Computed values

Task: estimate the MACE-MPA-0 (machine-learned potential) result for the (100) surface of Fe2CoNi (space group I-4m2) (6.9 Å film).
Answer: surface formation energy 2.4 J m⁻²

Task: estimate the r2SCAN result for the (010) surface of HfZrTiN3 (space group Imm2) (4.5 Å film) (remark: doubtful: it includes the strain energy of another functional's geometry).
Answer: surface formation energy 1.6 J m⁻²